* LiOsWO6 (P42nm): r2SCAN Os-projected spin moment magnitude from a calculation with spin-orbit coupling 1.11 μB
* C₁₁H₉F₂N₃O₂ (#4): r2SCAN+SOC spin splitting of the valence band 0.00 meV, spin splitting of the conduction band 0.00 meV